m-zirconium oxide, substitutional Ca on the Zr site neighboring substitutional Nb on the Zr site, charge -1, atom: Nb with 7 O at 1.85 to 2.27 Å, part of the defect by HSE06 ΔSCF on r²SCAN geometries (remark: such values missed their lab check, which had only other elements) → core-level Nb 3d binding-energy shift (relative to Nb on Zr's site at charge +1) -0.53 eV